| Crystal | Case | Functional | Remark | Arrhenius activation energy for molecular desorption (250 °C) [eV] | log10[k_des,mol (s⁻¹)] at 150 °C | log10[k_des,mol (s⁻¹)] at 250 °C | log10[k_des,mol (s⁻¹)] at 350 °C |
|---|---|---|---|---|---|---|---|
| amorphous SiO2 with 4.1 OH per nm² | isopropoxodimethylaluminium adsorbed on a full inhibitor layer of (dimethylamino)trimethylsilane (bound by SiMe3(NMe2) + H* → SiC3H9* + C2H7N; 2.8 per nm²), less one molecule per cell,, 1.45 nm² cell | transition-state theory on optB88-vdW//r2SCAN+rVV10 | not checked against measurements; one patch of a glass that a learned potential made; the slab has a lower form; with estimated vibrations | 1.16 | 6.1 | 8.8 | 10.6 |